compound  symmetry  theory  average DOS within approximately ±0.2 eV of the Fermi level [states/eV per atom]
ScPt2Sn  P63/mmc, no. 194  LDA  0.450
Ta5Ge  Cmmm  PBEsol  0.735